Calculated properties

compound & symmetry & functional & highest zone-center phonon frequency of the computed cell [cm-1] \\
\hline
AgInAl3 & I4mm & PBEsol & 368.7 \\